First-principles data

pristine (-111) facet of m-ZrO₂, surface O atom (bonded to 3 Zr, and to Hf of the adsorbate; 0.5 Å below the adsorbate-free surface's top heavy atom) beside the adsorbed product of the step Hf(NEtMe)4 → Hf(NEtMe)3* + NEtMe*, surface concentration Γ = 0.75 nm⁻² by r2SCAN+rVV10 (remark: the product may have lower forms) => minimum O–Zr bond length 2.21 angstrom, maximum bond distance r_max(O–Zr) 2.30 angstrom, r(O_surf–Hf_ads) 2.44 angstrom
uncovered Ru(0001) compared with a SiOCH surrogate, methylated amorphous SiO₂ carrying 2.8 Si-bound CH₃ and 1.4 OH per nm², initial uptake of bis(ethylcyclopentadienyl)ruthenium after the inhibitor butylamine (100 Pa; a full layer wherever it stays), precursor pressure of 10 Pa by transition-state theory on r2SCAN+rVV10 (no better than guessing on published processes) (remark: this method missed its lab check on sticking probabilities; first steps on ideal surfaces, not a film's selectivity; one patch of a glass that a learned potential made; the limits are for a further step that takes 1 s or no time; the slab may have a lower form; this approach missed its lab check on selectivity; uptake on Ru(0001) is rough; uptake on SiOCH may be too high) => lower bound on log10 of the ratio of uptake rates, Ru(0001) to SiOCH, at 150 °C 14.5, upper end of the range of log10(rate on Ru(0001) / rate on SiOCH) for uptake at 150 °C 18.4
gas-phase reaction TeH(hmds) → TeH + hmds, hmds: bis(trimethylsilyl)amido by a collision-limit estimate on CCSD(T)//PBE0-D3(BJ) (remark: not checked against measurements; spin-orbit coupling is treated only roughly) => upper limit of log10 k∞ (k∞ in s⁻¹) at 200 °C -7.2, upper limit of log10 k∞ (k∞ in s⁻¹) at 300 °C -2.8, upper limit of log10 k∞ (k∞ in s⁻¹) at 400 °C 0.4
non-crystalline SiCN hydrogenated to 39 at.% H (cell formula Si₃₆N₂₂C₂₈H₅₄), one Xe atom, static geometry at the minimum-energy site of one simulation cell, centre 2.69 Å from the closest atom of the guest-free glass, closest contact Xe···H = 2.78 Å by r2SCAN+rVV10 (remark: the glass is a bond-switching model) => net Bader charge of the xenon atom 0.03 e, largest single-atom displacement of the glass network 0.13 angstrom, strain energy E_strain of the host glass 0.03 eV
rhombohedral NbLiO₃ (R3c, no. 161), point defect Mg_Li by HSE06 hybrid DFT => dNN(Mg–O) at q = +1 2.05 angstrom, Δr(Mg) from the lattice site, q = +1 0.05 angstrom, dNN(Mg–O) at q = 0 2.04 angstrom, Δr(Mg) from the lattice site, q = 0 0.07 angstrom
the product complex of the gas-phase protolysis Ti(N(CH3)2)4 + HCOOH → Ti(N(CH3)2)3(HCOO) + HN(CH3)2, singlet by ωB97X-D3(BJ) => r(Ti–N) of the scissile bond 2.40 angstrom, Mayer bond index of the Ti-N bond that the reaction cleaves 0.28, r(H–O) of the scissile bond 2.70 angstrom, Mayer bond index of the H-O bond that the reaction cleaves 0.00, Ti-O bond distance (bond that forms during the reaction) 2.21 angstrom, MBO(Ti–O) for the bond formed during the reaction 0.96
W (Im-3m), jump of one host W atom into a neighboring W vacancy, 2.74 Å jump with fractional vector 0.5, 0.5, 0.5 by r2SCAN meta-GGA (remark: not checked against measurements) => migration barrier 1.99 eV
antiparallel bilayer HfS₂ with AbC AcB stacking, stacking written from the bottom layer up, anion sites capitalized by HSE06-D3(BJ) on r2SCAN+rVV10 geometries (remark: not checked against measurements) => electrostatic potential difference (vacuum above minus vacuum below) 24.3 mV
baddeleyite-type HfO₂, point defect W_Hf, charge 0, spin 1, about C1 symmetry, nucleus: Hf with 7 O at 2.05 to 2.24 Å, 3.42 Å from the atom with the most spin by DD-PBE0 on HSE06 geometries (remark: hardly checked against measurements for such a metal; the isotropic part lacks core polarization) => isotropic hyperfine coupling constant of ¹⁷⁷Hf 5.33 MHz, axial hyperfine constant b of hafnium-177 with A∥ = a + 2b 0.20 MHz
MoOCl₃ + SiCl₂ → MoO(SiCl₃)Cl₂ (insertion, gas phase) by ωB97X-D3(BJ) => molybdenum–chlorine distance across the broken bond in the product 3.70 angstrom, residual Mo···Cl Mayer bond order in the product after cleavage of that bond 0.04, length of the newly formed Mo–Si bond in the product 2.47 angstrom, Mo–Si Mayer bond order in the product (new bond) 0.96, length of the newly formed Si–Cl bond in the product 2.03 angstrom, Si–Cl Mayer bond order in the product (new bond) 1.22
InN (P6₃mc, no. 186), Si solute atom at an In lattice site near the I1 SF on (0001), defect charge of +1 by HSE06 on r2SCAN geometries (remark: not checked against measurements) => dopant segregation energy at the site closest to the fault plane, taken from the side of the polar fault with the lower dopant energy, negative values meaning segregation is favored 0.036 eV, dopant segregation energy at the most favorable site near the fault, taken from the side of the polar fault with the lower dopant energy, negative values meaning segregation is favored -0.002 eV
low-density amorphous InGaZnO₄ (5.24 g/cm³), Zn atom (bonded to 4 O at 1.89 to 2.10 Å), quenched, defect-free, sample ID 1 by HSE06 on r2SCAN geometries (remark: such values missed their lab check; a learned potential made the glass) => zinc-67 quadrupolar coupling C_Q -27.1 MHz
the aqueous cleavage of the Si-N bond of Si(NH2)(OH)2-NHSiH3 (a cluster model of silicon nitride) by HF2⁻, 3 further explicit waters, etchant at 1 mol/L, associative path by PBE0-D3(BJ)/SMD//B3LYP-D4 (remark: this method missed its lab check; probably overstates the barrier, as another protonated group would leave first; ωB97M-V's Si-N barriers are far below those from measured etch rates) => Gibbs free energy of activation ΔG‡ at 25 °C for the greatest climb from the reactants or any previously reached minimum 53.6 kJ mol⁻¹, base-10 logarithm of the per-bond Eyring rate in s⁻¹ at 25 °C and an etchant concentration of 1 mol L⁻¹ 3.4
NiPdSi (P-62m), r2SCAN structure by LAK => vF (Fermi-surface average) 5.45 ×10⁵ m/s
Si, point defect Hfᵢ, charge 0, spin 1, about C3v symmetry, nucleus: Si with 4 Si at 2.31 to 2.46 Å and 1 Hf at 2.52 Å, 2.52 Å from the atom with the most spin, mean of 3 alike by r2SCAN on HSE06 geometries (remark: the ground state is unsure; sensitive to the k-mesh) => Voronoi spin population of the atom 0.047 electrons
AlSb, point defect Tiᵢ by HSE06 hybrid DFT (remark: a lower state may be missing; a charge may not be stable; this method missed its lab check) => most positive stable charge state 2 e
amorphous MoO3 with 4.1 OH per nm² (a model of molybdenum's native oxide), reaction C6H6N* + H* → aniline at a full inhibitor layer of aniline (bound by aniline + OH* → C6H6N* + H2O; 2.7 per nm²), 1.46 nm² cell by transition-state theory on optB88-vdW//r2SCAN+rVV10 (remark: r2SCAN+rVV10 missed its lab check on layers' densities and losses; a structure isn't fully relaxed; from a constrained structure, not a true saddle; one patch of a glass that a learned potential made; the loss may only thin the layer; with estimated vibrations) => log10(net TOF / s⁻¹) at 150 °C, without competing reactions 5.7, log10(net TOF / s⁻¹) at 250 °C, without competing reactions 7.2, log10(net TOF / s⁻¹) at 350 °C, without competing reactions 8.2, log10(net TOF / s⁻¹) at 450 °C, without competing reactions 8.9
beta-SiC, N_C–Va_Si pair, 3C polytype, charge 0, spin 3/2, about C3v symmetry, nucleus: Si with 4 C at 1.84 to 1.90 Å, 1.84 Å from the atom with the most spin, mean of 3 alike by r2SCAN on HSE06 geometries (remark: a state with opposed spins is lower; not HSE06's ground state; the isotropic part lacks core polarization) => A_iso(²⁹Si) 11.1 MHz, anisotropic ²⁹Si hyperfine constant b (A∥ = a + 2b) 0.12 MHz
the gas-phase ion-pair formation e⁻ + CF3CH2OH → OCH2CF3⁺ (rearranged) + H⁻ + e⁻, parent molecule: 2,2,2-trifluoroethanol by CCSD(T)//ωB97X-D3(BJ) (remark: not checked against measurements) => thermochemical threshold at 0 K 11.62 eV
amorphous SiO₂ with 4.1 OH per 100 Å² of surface, reaction O-H* + Mo(PhEt)2 → O-Mo(PhEt)(PhEt·H)* (Mo(PhEt)2 = bis(ethylbenzene)molybdenum) at a full inhibitor layer of trimethoxy(propyl)silane (bound by Si(nPr)(OMe)3 + H* → SiC5H13O2* + CH4O; 2.8 per nm²), 10 Pa gas pressure, 1.45 nm² cell by transition-state theory on optB88-vdW//r2SCAN+rVV10 (remark: not checked against measurements; an unconfirmed saddle; one patch of a glass that a learned potential made; the product can fall back, so it assumes a further step that takes 1 s; the slab has a lower form; with estimated vibrations) => log10(net TOF / s⁻¹) at 150 °C, without competing reactions -40.9, log10(net TOF / s⁻¹) at 250 °C, without competing reactions -36.1, log10(net TOF / s⁻¹) at 350 °C, without competing reactions -32.8
layered Ruddlesden-Popper perovskite Sr₅Ti₄O₁₃, stress-free, space group Ccc2, the ideal Ruddlesden-Popper cell's axes a ≤ b by DFT (PBEsol) (remark: not checked against measurements; functionals disagree on whether it's polar; the soft mode is very sensitive to the pseudopotentials; the cell is polar, so this may be a frozen ferroelectric's response) => polarization P from ionic displacements and formal charges 2.7 μC/cm2
a 6-atom Sb cluster on monolayer WSe2, lowest form found, unreacted with the surface by r2SCAN+rVV10 (remark: this method missed its lab check) => Eb/n relative to isolated adatoms (positive = attractive) 2.11 eV, detachment energy of one atom to an isolated adatom 2.58 eV, binding energy per atom relative to free atoms (positive = bound) 2.36 eV, ΔE of fission into supported clusters of size 4 and 2 1.35 eV, ΔE of fission into supported clusters of size 3 and 3 2.57 eV
amorphous phase of In-Ga-Zn-O with 1:3:2 cation stoichiometry, Ga atom (bonded to 5 O; 3.77 Å from the defect) at an O vacancy holding one H (charge +1; as H on metal; the missing O was bonded to 1 In, 1 Ga and 2 Zn; nearest metals Ga at 1.7 Å, Zn at 2.1 Å, Zn at 2.3 Å, In at 2.8 Å and Ga at 3.5 Å) by HSE06 on r2SCAN geometries (remark: such values missed their lab check; a learned potential made the glass) => ⁷¹Ga QCC (C_Q) -9.5 MHz
Pca2₁ HfO₂ with 6.25% Ca on cation sites, compensated by vacancies on 3.12% of O sites, (111) film, biaxial strain ε = -2%, one quasi-random cation arrangement in a Hf₃₀Ca₂O₆₂ cell by DFT (PBEsol) (remark: not checked against measurements) => one third of the trace of the static dielectric tensor at fixed strain 21.2, clamped out-of-plane dielectric constant of the film (static) 23.2, orientationally averaged ε∞ 5.01, κ along the long axis a (static, fixed strain) 19.0, ε22^S (static) 21.7, εc at fixed strain (static, polar axis) 22.8
adlayer of Cp on Si-terminated MnP-type RhSi(011) (axes b < a < c), in-plane cell area 1.58 nm² by r2SCAN+rVV10//rev-vdW-DF2 (remark: not checked against measurements; a forced packing, past saturation) => average formation energy per adsorbate at a coverage of 5.7 nm⁻², relative to gas-phase CH₄ and H₂ 6.69 eV
amorphous In-Ga-Zn oxide (In:Ga:Zn = 1:1:4), O atom (bonded to 1 In and 2 Zn; 3.36 Å from the defect) at an O vacancy (charge 0; the missing O was bonded to 1 In, 1 Ga and 1 Zn; nearest metals In at 1.1 Å, Zn at 1.8 Å, Ga at 2.9 Å, Zn at 3.1 Å and Zn at 3.3 Å) by HSE06 on r2SCAN geometries (remark: such values missed their lab check; a learned potential made the glass) => ¹⁷O quadrupolar coupling constant C_Q 4.14 MHz
Gd–Ti co-doped polar o-phase HfO₂ (Pca2_1) with Gd on 6.25% and Ti on 3.12% of cation sites, compensated by vacancies on 1.56% of O sites, zero pressure, one Hf₂₉Gd₂TiO₆₃ SQS by r2SCAN+rVV10 => cell volume per cation 33.52 Å^3, average anion off-centring along the polar direction, relative to the fluorite sites 0.264 angstrom
GeH₄ on Mo(110) bearing a (2×1) half layer of O at threefold sites, coverage 0.89 per nm², reacted: split into GeH3 (on Mo) and H (on Mo), 1 Ge-H bond opened by r2SCAN+rVV10 (remark: not checked against measurements; other products may be lower) => reactive adsorption energy E_ads vs. gas-phase adsorbate (more negative = stronger binding) -1.47 eV
gaseous AlBr2I, name: dibromoiodoaluminium by binary-encounter-Bethe (BEB) theory on Hartree-Fock orbitals with an ωB97M-V threshold (remark: not checked against measurements) => σ_ion (total, electron impact, 12 eV) 0.632 Å², σ_ion (total, electron impact, 15 eV) 3.32 Å², σ_ion (total, electron impact, 20 eV) 7.53 Å², σ_ion (total, electron impact, 30 eV) 12.2 Å², σ_ion (total, electron impact, 50 eV) 15.1 Å², σ_ion (total, electron impact, 70 eV) 15.0 Å²
the gas-phase oxidative addition CoCp(CO) + H2O → CoHCp(OH)(CO) by ωB97X-D3(BJ) => entropy of reaction at 298 K and 1 bar -160.9 J/(mol K), change in zero-point energy on reaction 5.9 kJ mol⁻¹
deprotonation of [MoO₂(H₂O)₄]²⁺ in water to give [MoO₂(OH)(H₂O)₃]⁺ and H⁺ by ωB97M-V/SMD//B3LYP-D4 with 12 explicit outer waters (remark: this method missed its lab check; the method's mean absolute error on like measurements is 1.6 log units) => acid dissociation exponent at 25 °C -3.6, standard reaction free energy ΔG° at 25 °C -20.3 kJ mol⁻¹
MeCHO adsorbed on β-Si3N4(0001) with 6.0 F and 6.0 NH per nm², intact molecule, surface coverage 0.67 nm^-2 by r2SCAN+rVV10 => sum of the net atomic Bader charges over the adsorbate 0.03 e, adsorption-induced vacuum level shift -0.70 eV